Calculated properties

sulphur trioxide [P$\bar{4}$2$_{1}$c], at 4 GPa | HSE06+D3(BJ) | computed band gap 7.7 eV
ZnHg$_{2}$SSe$_{2}$ [P3m1] | MS-PBEl | density of states within about 0.2 eV of the Fermi level 0.442 states/eV per atom
Ge4SeTe3 [Cm], +1.8% shear strain between [010] and [001] | PET-MAD-S 1.6 (machine-learned potential) | energy relative to the unstrained cell 1.283 meV/atom | shear stress 0.849 GPa
Pb2Zn4SSe5 [P3m1] | PET-OMat-S (machine-learned potential) (remark: without LO-TO splitting) | top optical phonon 210 cm⁻¹
SnGe$_{3}$Si$_{6}$ [Imm2], +0.75% shear strain between [001] and [010] | GGA-PBEsol | energy relative to the unstrained cell 0.236 meV/atom | shear stress 0.456 GPa
BaRhO$_{6}$I [P312] | GGA-PBEsol (remark: doubtful: two programs disagree under PBEsol) | hole mass (harmonic mean over directions) 2.342 m_e
Mo$_{2}$ZnC [R$\bar{3}$m] | HSEsol+SOC | computed band gap 0.0 eV
LiZrPdGa [P-43m] | GGA-PBEsol | energy of formation -0.5 eV per atom
Ba2FeCu3Ga10 [Cm], at 10 GPa | GGA-PBEsol | density of states within about 0.4 eV of the Fermi level 0.361 states/eV per atom
Al2B2P3As [P3m1] | r²SCAN | lattice constant a 3.547 Å | lattice constant c 12.10 Å | density 3.067 g/cm³ | mean distance to the nearest neighbour 2.127 Å
Pt7NiGe4 [C2/m] | r²SCAN (remark: doubtful: it includes the strain energy of another functional's geometry) | energy of formation -0.3 eV per atom
Zn$_{5}$SnS$_{5}$Se [Pm] | MS0 (remark: doubtful: it includes the strain energy of another functional's geometry) | energy of formation -0.6 eV per atom
Li$_{5}$Ge [R32] | HSE06 | computed band gap 0.0 eV
B$_{4}$P$_{3}$As [P3m1], +2.4% shear strain between [11-20] and [1-100] | GW (G₀W₀@r²SCAN) | computed band gap 1.4 eV
CaBi$_{2}$O$_{6}$ [P$\bar{3}$1m], +1% biaxial strain in the (10-10) plane | r²SCAN | mean electron mass 0.37 electron masses
Sc$_{2}$YSe [R3m] | PET-MAD-S 1.6 (machine-learned potential) | energy of formation -0.9 eV per atom